Calculated properties

Q: What does r²SCAN+SOC give for Hf substituting for Mo in TiTaMoRu (F-43m) (1 in 8)?
A: The N(E) within ~0.4 eV of E$_{F}$ is 0.634 states/eV per atom.

Q: What does r²SCAN+rVV10 give for substitutional Co on the Pt site (site 5 of 5) in Pt$_{7}$Cu$_{5}$ (Pmm2, no. 25) (7.14% Co-doped)?
A: The N(E) within ~0.4 eV of E$_{F}$ is 0.641 states/eV per atom, the spin polarization ratio near the Fermi energy is -8.90 %, the total magnetic moment per cell is 2.771 μB and the maximum spin magnetic moment on a single atom is 2.239 μB.

Q: What does DFT-PBEsol give for La$_{2}$Pd$_{2}$ZnSn (Pmc2$_{1}$, no. 26)?
A: The N(E) within ~0.4 eV of E$_{F}$ is 0.618 states/eV per atom, the arithmetic mean of the Voigt and Reuss shear moduli is 21.05 GPa, the VRH Young's modulus is 58.31 GPa, the maximum zone-centre vibrational frequency of the computational cell is 167.6 1/cm, the mixing enthalpy with respect to Pnma LaPdZn and Pnma LaPdSn is 15.56 meV/atom and the Poisson's ratio (Hill) is 0.385.

Q: What does DFT-PBEsol give for Co$_{6}$Hf$_{2}$ZrSi$_{6}$ (C2/m, no. 12)?
A: The N(E) within ~0.4 eV of E$_{F}$ is 0.554 states/eV per atom.